Computed values

C₄N₅Te₃ in P1̄; r2SCAN+D3(BJ)-ATM+SOC; DOS within ~0.4 eV of E_F: 0.191 states/eV per atom
B₂GeIr₂ in I4/mmm; OFR2; formation energy per atom: -0.13 eV atom⁻¹
B₂InP₃ in P6₃/m; rVV10; minimum optical phonon frequency ω_min at the Γ point (imaginary modes negative): -54.76 1/cm
pyrite-type iridium disulfide; DFT-LDA; bulk modulus B_0: 198 GPa
Ca₂NSbZn in P2₁/m; SevenNet-0 (machine-learned potential); V/N: 22.3 A^3/atom
AlAu₃Pd₃Pt in C2/c; EAM (force field); minimum optical phonon frequency ω_min at the Γ point (imaginary modes negative): 53.30 1/cm
MgCdHg2Se4 in R3m; r2SCAN meta-GGA; bulk modulus B_0: 50 GPa
MnNi₄Pd₃ in I4/mmm; r2SCAN meta-GGA; v_L (polycrystal): 5.410 km s⁻¹; speed of sound (shear waves, polycrystal): 2.853 km s⁻¹; θ_D from the mean sound velocity: 406.8 K
dichromium nitride (Cr₂N) in P4₂/mnm; MVS; calculated bandgap energy: 0.00 eV [experiment: Cr2N (P-31m): band gap 0 eV (metallic, no gap)]
beta-beryllium oxide; GLLB-SC; hole conductivity effective mass (directional harmonic mean): 1.309 m_e
In₂Mn₇O₆ in C2/m; optPBE-vdW; DOS within ~0.4 eV of E_F: 0.570 states/eV per atom; spin polarization P close to the Fermi level: 11.41 %; maximum site-projected spin moment: 3.945 μ_B
Al₂N₂NbW₃ in P3m1; PET-MAD-S 1.6 (machine-learned potential); formation energy per atom: -0.29 eV atom⁻¹
hexalithium uranate (Li₆UO₆) in R3̄m, biaxial ε_∥ = +3%, (0001) plane; DFT (PBEsol); minimum optical phonon frequency ω_min at the Γ point (imaginary modes negative): 66.13 1/cm; mean high-frequency relative permittivity: 3.195; mean long-wavelength refractive index: 1.787; birefringence Δn (n_e − n_o): -0.085
PdIr6Sn4 in P3m1; GAM (remark: doubtful: it includes the strain energy of another functional's geometry); formation energy per atom: -0.09 eV atom⁻¹
inverse Heusler Fe2CoSi in F-43m, +3% biaxial strain in the (001) plane, other dimensions held; HSE06 hybrid DFT (remark: doubtful: the run may have ended in a false, metastable or unconverged electronic or spin state); DOS within ~0.2 eV of E_F: 0.498 states/eV per atom; spin polarization P close to the Fermi level: -50.98 %; maximum site-projected spin moment: 3.055 μ_B
SrMgPd2Hg in I-4m2, on the lattice of SrMgPd2Zn; LDA (VWN); DOS within ~0.2 eV of E_F: 0.356 states/eV per atom